Simulation summary

* Ge2VO6 (space group No. 136), bands: r2scan, kelvin: 600: r2SCAN+DMFT on the frontier bands at 600 K instantaneous m_loc along one axis (DMFT, frontier bands) 1 μ_B
* CuBeO2 (space group P42/mmc), bands: r2scan, kelvin: 600: r2SCAN+DMFT on the frontier bands at 600 K instantaneous m_loc along one axis (DMFT, frontier bands) 1 μ_B